chalcopyrite CuAlTe<sub>2</sub>
functional: DFT (r2SCAN)
volume per atom: 27 A^3/atom